Simulation summary

Q: What does HSE06 ΔSCF on r2SCAN+rVV10 geometries give for a surface Hf atom (bonded to 6 O; 0.8 Å below the adsorbate-free surface's top heavy atom) beside intact adsorbed SiH4 on clean monoclinic HfO2(001) slab (0.95 nm⁻² coverage) (remark: its lab check passed, but had no case like this; the surface is metastable, as it has a lower form; at best metastable, as a reacted form is lower; a bond of the surface opens; less sure for a transition metal in a compound)?
A: The Hf 4f7/2 chemical shift referenced to the substrate's own Hf 4f7/2 line is 0.13 eV.

Q: What does rev-vdW-DF2 give for SiH3Cl on PF3-precovered (4.0 nm⁻²) Si-terminated tetragonal MoSi2(112) (slab area 1.24 × 10⁻¹⁴ cm² per cell) (remark: an adsorbed state may be short-lived; the layer has a lower arrangement that the search missed; the search may have missed a lower arrangement of the layer)?
A: The Bader charge on the adsorbate (net) is -0.04 e, the change in work function due to adsorption is 0.24 eV and the top harmonic vibrational frequency of the adsorbed species is 2199 cm⁻¹.

Q: What does r2SCAN+rVV10 give for Fe_6 supported on single-layer h-BN (most stable horizontal arrangement)?
A: The minimum Fe–Fe distance within the cluster is 2.26 Å, the d_min(N_surf) is 2.04 Å, the Σq_Bader over the cluster atoms is 0.88 e, the net Hirshfeld spin moment of the cluster is 18.2 μB and the adhesion energy of the cluster to the support, without cluster relaxation energy (positive = attractive) is 1.69 eV.

Q: What does optB88-vdW//rev-vdW-DF2 give for Al(C2H5)3 on NiAl(110) (Al/Ni termination) precovered by 1,4-diisopropyl-1,4-diazabutadiene at 1.2 per nm² (1.64 nm² cell, iPr-dad: 1,4-diisopropyl-1,4-diazabutadiene) (remark: the same calculation in rev-vdW-DF2 missed its lab check on clean surfaces; the clean surface's cell may differ in width)?
A: The change in adsorption energy relative to the clean surface (positive = weaker binding) is -0.09 eV.

Q: What does r2SCAN+rVV10 give for a surface N atom (bonded to H, N and Si; 2.6 Å below the adsorbate-free surface's top heavy atom) beside adsorbed atomic O on F- and NH-terminated amorphous Si3N4 (4.3 and 4.3 per nm², respectively) (0.86 nm⁻² coverage) (remark: one small patch, and a learned potential made the glass; the surface is metastable, as it has a lower form; a bond of the surface opens)?
A: The N-H bond distance is 1.01 Å, the nitrogen–nitrogen bond length is 1.45 Å and the N-Si bond distance is 1.70 Å.

Q: What does HSE06 ΔSCF give for an Al atom (bonded to 4 O at 1.69 to 1.82 Å; 3.3 Å from the defect's centre; 2.7 Å into the amorphous Al2O3 from the interface) at a Si dangling bond (backed by two Si and one O) with P in place of the Si (charge 0; 0.5 Å into the Si from the interface) in a stack of Si(001)–Al2O3 interface (remark: atoms' shifts narrowly missed their lab check; one small model of the interface; the frozen core made Al's shifts 12% off in test molecules)?
A: The Al 2p core-electron binding energy shift (ΔCEBE), zeroed at the interior average of the amorphous Al2O3 film without the defect is -0.98 eV.

Q: What does PBEsol ΔSCF on HSE06 geometries give for an O atom (bonded to 2 Si at 1.64 Å with an angle of 129°; 2.5 Å from the defect's centre; 1.8 Å into the Si from the interface) at a regular Si-Si bond with added NH (charge 0; 1.2 Å into the Si from the interface) in a stack of atomistic model 3 of SiO2 on the (001) surface of silicon (remark: atoms' shifts narrowly missed their lab check; one small model of the interface)?
A: The ΔEB(O 1s) relative to the same atom in the defect-free system is 0.13 eV, the O 1s core-level shift in the initial-state approximation, with respect to the same atom in the absence of the defect is 0.13 eV and the O 1s ΔBE, final-state part (with defect minus without, same atom) is 0.00 eV.

Task: estimate the PBEsol on r2SCAN+rVV10 geometries result for a free-standing (001) film of 6 cation layers cut from polar orthorhombic (Pca21) ZrO2 (polar axis c, with 1 × (O²⁻ added on the positive face and O²⁻ taken off on the negative face) per 27 Å² cell, faces named by its polarization as cut) (remark: not checked against measurements; the film left that phase as it relaxed, and what it became depends on the search).
Answer: surface excess energy per unit area relative to the parent crystal, averaged over both sides 1.373 J m⁻², energy with respect to the bulk monoclinic (P21/c) phase 433.6 meV per cation and vacuum level step across the film (positive-polarization side minus negative-polarization side) 0.00 eV

Q: What does HSE06 on r2SCAN geometries give for a Zn atom (bonded to 4 O; to 5 O without the defect; 3.19 Å from the defect) at an O vacancy holding one H (charge +1; as H on metal; the missing O was bonded to 1 In and 2 Ga; nearest metals Ga at 1.6 Å, Ga at 2.8 Å, In at 2.8 Å, In at 2.9 Å and Zn at 3.2 Å) in a-InGaZnO (In:Ga:Zn = 1:2:1) (remark: such values missed their lab check; a learned potential made the glass)?
A: The QCC C_Q for Zn-67 is 18.0 MHz.

Task: estimate the LAK on r2SCAN geometries result for an O atom (bonded to 4 In; 3.45 Å from the defect) at interstitial H (charge -1; as a hydroxyl; nearest metals Zn at 2.5 Å, In at 2.6 Å, In at 2.6 Å, Zn at 2.7 Å and In at 2.9 Å) in indium zinc oxide (amorphous, 2 In per 1 Zn) (remark: such values missed their lab check; a learned potential made the glass; it may ionize in a larger cell; metals trap two of the electrons, and in HSE06 such forms are almost never as stable as charge +1; includes a lasting rearrangement of the glass; the sign means little, as η is near 1).
Answer: ¹⁷O quadrupole coupling constant (C_Q) -1.36 MHz

Q: What does r2SCAN+rVV10 give for the reaction Ge2H6(g) → GeH3* + GeH3* (dissociative adsorption; the two halves go to facing atoms of two dimer rows) at whichever two nearby dimer atoms give the lowest path (bare Si and bare Si) on bare Si(001)-(2×1) surface, biaxial strain +1.5% (slab model with a 2.44 nm² lateral cell)?
A: The ZPE correction to the activation barrier, relative to the adsorbed state is 0.02 eV and the zero-point vibrational energy (ZPVE) correction to the adsorption energy of the reactant before it reacts is -0.02 eV.

Task: estimate the DFT (r2SCAN) result for the point defect Pt_C in CNTi2 (I41/amd) (atomically ordered alloy) (remark: not checked against measurements).
Answer: defect formation energy of dissolved Pt, carbon chemical potential from diamond, Pt from its bulk 5.04 eV

Q: What does r2SCAN+rVV10 give for the band of the O-H stretch of weakly hydrogen-bonded OH bonded to Si (one mode per cell) at the reacting site before the step O-MoOCl3* + H2S → O-MoOCl2(SH)* + HCl (earlier: MoOCl4 binds at O-H and loses Cl as HCl) on low-cristobalite SiO2(101) (single-silanol coverage: 4.9 nm⁻²) (computational cell 1.6 nm² in area) (remark: such values missed their lab check in r2SCAN+rVV10; rough for a hydrogen-bonded group)?
A: The 0→1 transition wavenumber (Morse oscillator estimate) is 3603 cm⁻¹.

Q: What does rev-vdW-DF2 give for the band of the bend of OH bonded to three Al (the 2nd highest in wavenumber of 4 such; one mode per cell) at the reacting site after the step O-H* + HfCl4 → O-HfCl3* + HCl on OH-terminated α-Al2O3(1-102) with 4.1 terminal OH nm⁻² and 4.1 bridging OH nm⁻² (computational cell 1.2 nm² in area) (remark: such values missed their lab check in r2SCAN+rVV10; the product may have lower forms)?
A: The band position (harmonic approximation) is 1105 cm⁻¹.

Q: What does r2SCAN+rVV10 give for a free-standing (011) film of 8 cation layers cut from monoclinic (P21/c) Hf0.5Zr0.5O2 (Hf and Zr in alternate planes, with 1 HF taken up on each face per 38 Å² cell) (remark: the same calculation in HSE06 missed its lab check; sensitive to the arrangement of H; the k-mesh can miss a band edge)?
A: The bulk-referenced IP of the surface with the higher vacuum energy is 7.63 eV and the bulk-based ionization potential (IP) of the surface with lower E_vac is 7.56 eV.

Task: estimate the G0W0@ωB97X-D3(BJ)//ωB97X-D3(BJ) result for gaseous Rh(CO)2(NO) (name: dicarbonyl(nitrosyl)rhodium) (remark: not checked against measurements).
Answer: binding energy of occupied level 7 counted down from the HOMO, degenerate levels counted once 16.9 eV, binding energy of occupied level 8 counted down from the HOMO, degenerate levels counted once 17.9 eV, binding energy of occupied level 9 counted down from the HOMO, degenerate levels counted once 19.3 eV, binding energy of occupied level 10 counted down from the HOMO, degenerate levels counted once 22.4 eV, binding energy of occupied level 11 counted down from the HOMO, degenerate levels counted once 35.3 eV and binding energy of occupied level 12 counted down from the HOMO, degenerate levels counted once 36.9 eV

Q: What does DD-r2SCAN give for the point defect Mn_Si in β-silicon carbide (spin state with total moment 2 μB for defect charge +1 and 3 μB for defect charge 0) (remark: such values missed their lab check)?
A: The E(q = +1, Req of q = 0) − E(q = +1, Req of q = +1) is 0.35 eV, the dimensionless Huang–Rhys coupling constant S for the defect relaxing in charge state +1 from its charge 0 geometry is 5.2, the effective phonon energy at charge +1, +1/0 configuration coordinate is 58 meV, the E(q = 0, Req of q = +1) − E(q = 0, Req of q = 0) is 0.38 eV, the dimensionless Huang–Rhys coupling constant S for the defect relaxing in charge state 0 from its charge +1 geometry is 5.4 and the effective phonon energy at charge 0, +1/0 configuration coordinate is 63 meV.

Q: What does r2SCAN ΔSCF on r2SCAN+rVV10 geometries give for a surface In atom (bonded to 3 P, and to Cl of the adsorbate; 0.3 Å below the adsorbate-free surface's top heavy atom) beside the adsorbed product of the step TiCl4 → TiCl3* + Cl* on pristine InP(110) (0.68 nm⁻² coverage) (remark: its lab check passed, but had no case like this; the product may have lower forms)?
A: The In 3d5/2 chemical shift referenced to the substrate's own In 3d5/2 line is 0.08 eV, the In 3d5/2 CLS in the initial-state approximation, relative to the substrate peak is -0.19 eV and the core-hole screening contribution to the In 3d5/2 BE shift relative to the substrate signal is 0.27 eV.

Task: estimate the r2SCAN molecular dynamics result for the recoil ejection of MgF4 from the surface of (100) surface of MgO, initially bare, where 2.8 O per nm² are each replaced by 2 F (kick along the outward normal to the group MgF4 as a whole with ligands that it shared with its neighbours, which has 4 F-Mg bonds to the surface and whose Mg is outermost, 1.41 nm² cell at 0 K, one trajectory after a recoil of 17.76 eV) (remark: the fragment may still share charge with the slab where its flight was stopped).
Answer: out-of-plane translational kinetic energy of the MgF4 group at time 8.98 fs 15.86 eV, out-of-plane translational kinetic energy of the MgF4 group at time 19.59 fs 12.92 eV, out-of-plane translational kinetic energy of the MgF4 group at time 28.74 fs 10.98 eV, out-of-plane translational kinetic energy of the MgF4 group at time 40.22 fs 9.21 eV and out-of-plane translational kinetic energy of the MgF4 group at time 54.34 fs 7.72 eV

Task: estimate the DD-r2SCAN result for the N_O–H_i pair in monoclinic gallium(III) oxide (O site with Ga coordination number 3 and average bond distance 1.87 Å, supercell moment 1 μB for charge +1, 0 μB for charge 0, metastable atomic arrangement for charge 0) (remark: one charge is never the lowest (negative U); the host also self-traps holes; such values missed their lab check).
Answer: emission linewidth at 0 K for hole capture by the 0 charge state 0.57 eV

Task: estimate the HSE06 ΔSCF on r2SCAN+rVV10 geometries result for a C atom (bonded to H, 2 C and Ru; one of 7 alike) of intact adsorbed Ru(EtCp)2 on pristine AlN(10-10) (0.59 nm⁻² coverage) (remark: its lab check passed, but had no case like this; partly dissociated, with a bond stretched by over 18%).
Answer: C 1s core-level binding energy (CLBE, from the surface's pre-adsorption vacuum level, aligned to one measured peak) 289.39 eV

Q: What does optB88-vdW//rev-vdW-DF2 give for the reaction Mo((CH3)3CN)2Cl2(g) + 3/2 CH3OH(g) → Mo(s) + 2 CH3C(CH3)NH(g) + 3/2 CO(g) + 2 CH4(g) + 2 HCl(g) (remark: this method missed its lab check, putting depositions too far uphill)?
A: The reaction energy without zero-point or thermal corrections is 3.41 eV, the reaction free energy at 200 °C with each gas at 1 bar is -0.64 eV, the reaction free energy at 300 °C with each gas at 1 bar is -1.37 eV and the reaction free energy at 400 °C with each gas at 1 bar is -2.10 eV.

Q: What does DD-RSH-CAM give for the point defect Pd_i in orthorhombic antimony triselenide (remark: a lower state may be missing; less sure for a partly filled d or f shell; a charge may not be stable; this method missed its lab check)?
A: The transition level ε(+2/+4) measured from the VBM is 0.09 eV and the transition level ε(+2/+4) measured down from the CBM is 1.28 eV.

Task: estimate the LAK on r2SCAN geometries result for an O atom (bonded to 3 Ga; 2.26 Å from the defect) at interstitial H (charge -1; as a hydroxyl; nearest metals Ga at 2.2 Å, Ga at 2.3 Å, Ga at 2.3 Å, Ga at 2.6 Å and Ga at 2.7 Å) in indium gallium oxide (amorphous, 1 In per 5 Ga) (remark: such values missed their lab check; a learned potential made the glass; metals trap two of the electrons, and in HSE06 such forms are almost never as stable as charge +1; includes a lasting rearrangement of the glass).
Answer: ¹⁷O quadrupole coupling constant (C_Q) 4.72 MHz